Computed values

- conversion of [Si(OH)$_{4}$] to [Si(C$_{2}$H$_{2}$O$_{3}$)(OH)$_{2}$(H$_{2}$O)] in water with uptake of C$_{2}$H$_{4}$O$_{3}$ and release of H$_{2}$O, ligand, in any protonation state: glycolate: LC-ωPBE-D3(BJ)/SMD//B3LYP-D4 with no outer waters (remark: not checked against measurements, and ωB97M-V/SMD's mean absolute error on binding constants is 8.1 log units) log K$_{eq}$ at 25 °C -4.1
- O_i in a-Ga-Zn-O (Ga:Zn = 5:1), at a site where it rests at charge 0 as a peroxide ion, with O bonded to Ga at 1.87 Å, and O bonded to Ga at 1.87 Å, Ga at 2.11 Å, Fermi level at the conduction band minimum, against ½O2: DD-PBE0 (remark: a learned potential made the glass; not checked against measurements, and a related check on crystals missed; one site in one model) formation energy at charge 0 1.31 eV
- amorphous Si$_{2}$N$_{2}$O slab bearing NH$_{2}$ (1.7 nm⁻²), OH (3.4 nm⁻²) and NH (3.4 nm⁻²), reaction O-H* + MoF6 → O-MoF5* + HF, 1.18 nm² cell, gas at 10 Pa: transition-state theory on optB88-vdW//r2SCAN+rVV10 (remark: not checked against measurements; its edge-sharing tetrahedra may be unusually reactive; one patch of a glass that a learned potential made; the slab has a lower form) E$_{a}$,des of the gaseous product at 250 °C (Arrhenius) 0.51 eV, log10 k in s⁻¹ for the product desorption step at 250 °C 11.0
- AlIn$_{3}$As$_{4}$ (No. 215), P interstitial defect, an ordered alloy: r2SCAN+rVV10 with HSE06 band edges (remark: a lower state may be missing; spin-orbit coupling matters here, and is left out) charge-state transition level (+1/0) referenced to the VBM 0.72 eV, charge-state transition level (+1/0) under the CBM 0.32 eV
- GaN, Li-on-Ga substitution, net spin 3 μB at charge +1 and 2 μB at charge 0: HSE06 hybrid DFT (remark: the same atoms are lower as another defect; the spin is unsure; from an extrapolated curve; such values missed their lab check) Franck–Condon relaxation energy in charge state +1 after a vertical transition from charge state 0 0.46 eV, Huang–Rhys factor in charge state +1, starting from the geometry of charge state 0 11
- the sublimation In2(C5H9O2)2(Et)4(s) → In2(C5H9O2)2(Et)4(g) (C5H9O2 has SMILES [O-]CC1CCCO1), molecular crystal, space group P21/c, 4 formula units per primitive cell, hypothetical packing copied from the Al analogue: r2SCAN+rVV10//rev-vdW-DF2 (remark: the same calculation in rev-vdW-DF2 missed its lab check on differences between like compounds) static sublimation energy without vibrational contributions 134.9 kJ mol⁻¹, ΔH$_{sub}$(298 K) estimated as ΔE$_{static}$ − 2RT 129.9 kJ mol⁻¹
- amorphous HfO$_{2}$ with 6.7 OH/nm², reaction O-H* + HfCl4 → O-HfCl3* + HCl at a full inhibitor layer of aniline (bound by aniline + OH* → C6H6N* + H2O; 4.2 per nm²), 1.19 nm² cell: r2SCAN+rVV10 (remark: not checked against measurements; one patch of a glass that a learned potential made) TS energy relative to separated reactants 0.55 eV, transition-state energy relative to the adsorbed state 1.16 eV, transition-state energy difference between the inhibited and uninhibited surfaces (inhibited − uninhibited, each at its best site) 2.19 eV, E(adsorbed products) − E(separated reactants) -0.69 eV, ΔE$_{r}$ for non-interacting reactants going to non-interacting products -0.42 eV
- dissociation of adsorbed CCHCH$_{2}$CHCCH$_{2}$CH$_{2}$CHO into adsorbed CCHCH$_{2}$CCCH$_{2}$CH$_{2}$CHO and H on Ru(0001): harmonic transition-state theory on RPBE//rev-vdW-DF2 log10(k$_{1}$/s⁻¹), forward step, T = 200 °C 13.0, log10(k$_{1}$/s⁻¹), forward step, T = 300 °C 13.1, log10(k$_{1}$/s⁻¹), forward step, T = 400 °C 13.1, base-10 logarithm of the per-site reverse rate constant in s⁻¹ at 300 °C and unit coverages 6.2
- H-passivated Ge(100)-2×1 with each dimer atom bonded to one H, PCl3 adsorbed, 1.28 nm² cell: rev-vdW-DF2//r2SCAN+rVV10 (remark: not checked against measurements) energy of molecular adsorption, with negative values meaning bound -0.28 eV
- transfer of one CH$_{3}$CH(CH$_{3}$)O ligand from adsorbed Ti(CH$_{3}$CH(CH$_{3}$)O)(NH) onto the N/Ti-terminated TiN(100) surface to leave adsorbed Ti(NH): optB88-vdW//rev-vdW-DF2 (remark: the same calculation in rev-vdW-DF2 missed its lab check) E$_{a}$ from the adsorbed reactant 2.18 eV
- substitutional Sc on one Si site 4.5 Å below the Si-terminated CoSi$_{2}$(111) surface: rev-vdW-DF2 height h of Sc above the top atoms of the bare surface -4.41 angstrom, off-site displacement of Sc 0.13 angstrom, minimum Sc–Co interatomic distance 2.44 angstrom, minimum Sc–Si interatomic distance 2.74 angstrom, partial charge on Sc from Bader analysis 1.32 e, maximum host-atom displacement 0.31 angstrom
- amorphous InGaZnO$_{4}$ with a low mass density of 5.24 g cm⁻³, In atom (neighbours O at 2.08, 2.10, 2.14, 2.20, 2.46 and 2.61 Å; nearest metal Ga at 3.03 Å; 4.34 Å from the defect) at an O vacancy (charge +1; the missing O was bonded to 2 In and 1 Zn; nearest metals Zn at 1.9 Å, In at 2.3 Å, In at 2.5 Å, Ga at 3.1 Å and Ga at 3.8 Å): r2SCAN meta-GGA (remark: a learned potential made the glass; this form is never the stable one in HSE06) s-like net spin within the atom's PAW radius 0.005 electrons, p-projected spin density integrated over the atomic PAW sphere 0.003 electrons, spin-up minus spin-down d occupation in the atom's PAW sphere 0.001 electrons
- dissociation of adsorbed CH$_{3}$COH into adsorbed CH$_{2}$COH and H on Rh(111): RPBE//rev-vdW-DF2 E$_{a}$ from the adsorbed reactant 0.76 eV
- amorphous In-Ga-Zn oxide (In:Ga:Zn = 2:1:1), In atom (neighbours O at 2.10, 2.18, 2.18, 2.20, 2.29 and 2.39 Å; nearest metal In at 3.20 Å; 5.14 Å from the defect) at an O vacancy (charge +1; the missing O was bonded to 3 In and 1 Zn; nearest metals In at 1.9 Å, Zn at 2.2 Å, In at 2.3 Å, In at 2.4 Å and Ga at 3.3 Å): LAK on r2SCAN geometries (remark: a learned potential made the glass; this form is never the stable one in HSE06) s-like net spin within the atom's PAW radius 0.002 electrons, p-projected spin density integrated over the atomic PAW sphere 0.000 electrons, spin-up minus spin-down d occupation in the atom's PAW sphere 0.000 electrons
- Pd3As (I-4), r2SCAN structure: HSE06 + Boltzmann transport with a constant mean free path (remark: the same calculation in r2SCAN missed its lab check; the mean Hall coefficient's sign depends on the scattering that is assumed; so anisotropic that a polycrystal's value can lie far from the mean) initial slope dρ_H/dB of the ordinary Hall resistivity for B ∥ a at 295 K (negative if electron-like) 0.333 ×10⁻¹⁰ m³/C, ordinary Hall coefficient R$_{0}$ in the low-field limit (T = 295 K, H ∥ c, negative for electrons) -7.47 ×10⁻¹⁰ m³/C, 295 K ordinary Hall coeff. (low field, avg. over directions, − for electrons, + for holes) -2.27 ×10⁻¹⁰ m³/C
- the reaction Al(CH3CH(CH2)CH3)(CH2CHCH2)* → Al(CH3CH(CH2)CH3)* + CH2CHCH2* on Al/Co-terminated CoAl(110): RPBE//rev-vdW-DF2 (remark: this method puts whole depositions too far uphill) reaction energy at infinite separation of the adsorbed species -0.30 eV